DFT results

- Ge2SSe (P21/m), +1.2% biaxial strain in the (001) plane: rev-vdW-DF2 longest distance from Ge to its first shell of neighbours 2.597 Å, strain normal to the (001) plane -0.519 %
- CoNiGeSi (P21), -1% biaxial strain in the (100) plane: PBE longest distance from Ge to its first shell of neighbours 2.898 Å, strain normal to the (100) plane 1.055 %
- Mg2GeZnS4 (P4mm), +3% shear strain between [100] and [001]: r2SCAN longest distance from Ge to its first shell of neighbours 2.785 Å
- orthorhombic zinc germanium nitride (Pna21): PBEsol longest distance from Ge to its first shell of neighbours 1.870 Å